Computed values

PBEsol gives LaRh3 (P63/mmc) (r2SCAN structure) a vF (Fermi-surface average) of 3.13 ×10⁵ m/s.

HSE06 gives tetragonal LaPd2As2 (I4/mmm, No. 139) (cell and coordinates from the r²SCAN meta-GGA) a vF (Fermi-surface average) of 7.96 ×10⁵ m/s.

r2SCAN with spin–orbit coupling gives hexagonal HfRe2 (P63/mmc, No. 194) (cell and coordinates from the r²SCAN meta-GGA) a vF (Fermi-surface average) of 3.33 ×10⁵ m/s.

r2SCAN with spin–orbit coupling predicts that C14 Laves phase BaMg2 (cell and coordinates from the r²SCAN meta-GGA) has a vF (Fermi-surface average) of 4.14 ×10⁵ m/s.

HSE06 gives tetragonal LiPd2Tl (I4/mmm, No. 139) (cell and coordinates from the r²SCAN meta-GGA) a vF (Fermi-surface average) of 12.3 ×10⁵ m/s.

LAK predicts that BaAl2Si2 (Pnma) (r2SCAN structure, axes b < a < c) (remark: its Fermi surface is small, so slight doping could change this greatly) has a vF (Fermi-surface average) of 3.03 ×10⁵ m/s.

r2SCAN with spin–orbit coupling predicts that tetragonal HfVSi (P4/nmm, No. 129) (cell and coordinates from the r²SCAN meta-GGA) has a vF (Fermi-surface average) of 4.88 ×10⁵ m/s.

LAK predicts that rhombohedral nickel(II) telluride (R-3m, No. 166) (cell and coordinates from the r²SCAN meta-GGA) (remark: without dispersion, so weakly bound layers or chains may lie too far apart) has a vF (Fermi-surface average) of 5.24 ×10⁵ m/s.

r2SCAN gives orthorhombic Ca2Rh5B4 (Fmmm, No. 69) (r2SCAN-relaxed structure, a < b < c) a vF (Fermi-surface average) of 4.53 ×10⁵ m/s.

LAK predicts that orthorhombic RuSb (Pnma, No. 62) (structure optimized with r2SCAN, axes chosen so that c > a > b) has a vF (Fermi-surface average) of 3.77 ×10⁵ m/s.

PBEsol predicts that trigonal YAl2Ge2 (P-3m1, No. 164) (cell and coordinates from the r²SCAN meta-GGA) has a vF (Fermi-surface average) of 8.01 ×10⁵ m/s.

HSE06 predicts that MgNi6Si6 (P6/mmm) (r2SCAN structure) has a vF (Fermi-surface average) of 6.59 ×10⁵ m/s.

PBEsol predicts that hexagonal HfCo3B2 (P6/mmm, No. 191) (cell and coordinates from the r²SCAN meta-GGA) (remark: the lattice has imaginary phonons at 295 K in one or more functionals) has a vF (Fermi-surface average) of 4.71 ×10⁵ m/s.

LAK gives ScOs2 (P63/mmc) (r2SCAN structure) a vF (Fermi-surface average) of 3.69 ×10⁵ m/s.

r2SCAN predicts that hexagonal CaZn2 (P63/mmc, No. 194) (cell and coordinates from the r²SCAN meta-GGA) has a vF (Fermi-surface average) of 6.60 ×10⁵ m/s.

HSE06 predicts that tetragonal Y4Co3Ga16 (P4/mmm, No. 123) (cell and coordinates from the r²SCAN meta-GGA) has a vF (Fermi-surface average) of 7.04 ×10⁵ m/s.